Calculated properties

formula; space group; case; method; remark; formation energy [eV/atom]; lab value
Nb1 Se2 Sn2 Te4; P3m1; -; rVV10; -; -0.17; -
As4 B1 Ga1 In2; I4̄2m; -; r²SCAN; -; -0.19; -
B2 TiNi; Pm3̄m; -; DFT-LDA; -; -0.37; formation enthalpy = -15.9 kcal/mol (CsCl type, 298 K)
As1 Ga2 In2 Sb3; P4mm; -; r²SCAN; -; 0.04; -
Ge3 Pb1 Si1 Sn1; Cm; Cm ordering, 57% unlike pairs; r²SCAN; -; 0.15; -
BiAs7Te12; Pm; -; rev-vdW-DF2; doubtful: it includes the strain energy of another functional's geometry; 0.00; -
Cs2RbRuF6; I4/m; -; r²SCAN; doubtful: it includes the strain energy of another functional's geometry; -2.62; -
Ni1 Rh1 V2; Cmcm; -; MACE-MPA-0 (machine-learned potential); -; -0.25; -
B1 N4 Sc3; Imm2; -; GGA-PBEsol; -; -1.33; -
Co1 Pd1 Ru1 V1; Pmmm; -; PET-OMat-S (machine-learned potential); -; -0.11; -
Ta2RhNi8; C2/m; -; r²SCAN; -; -0.22; -
Ir1 K1 S2; P6₃/mmc; -; GGA-PBEsol; -; -0.78; -
Cl6 Mg1 Zn2; C2/m; -; rVV10; -; -1.55; -
CaHfN2; I41/amd; -; PET-MAD-S 1.6 (machine-learned potential); -; -1.74; -
Ba2ZrSnO6; P4/mmm; -; GGA-PBEsol; -; -2.86; -
La1 Na1 O6 Ta2; Fm3̄m; -; r²SCAN; -; -3.02; -
Ga2 Mn1 Pd1; P4/mmm; -; MACE-MPA-0 (machine-learned potential); not the ground state; -0.35; -
Ag1 Sb1 Se2; R3̄m; -; LAK; -; -0.17; Ag1 Sb1 Se2 (Fm-3m): formation enthalpy = -91 kJ/mol (298 K, EMF)
HgPbMn2Te4; C2/m; -; GGA-PBEsol; -; -0.09; -
Hf1 Se4 Te2 W2; P3m1; -; HSE; doubtful: it includes the strain energy of another functional's geometry; -0.55; -
Mn3 Ni1; P4̄m2; -; MACE-MPA-0 (machine-learned potential); -; -0.05; -
Au3 Bi1 Se4; C2/m; -; MS-B86bl; doubtful: it includes the strain energy of another functional's geometry; -0.01; -
Co5 Ni4; I4/mmm; -; OFR2; doubtful: it includes the strain energy of another functional's geometry; 0.00; -
Co1 Ni2 Si4 Ti2; P3̄m1; -; GGA-PBEsol; -; -0.61; -